compound & symmetry & functional & modulus of rigidity [GPa] & E [GPa] \\
\hline
CuAlSi2P4 & Pmn21 & DFT-r2SCAN & 61 & 152 \\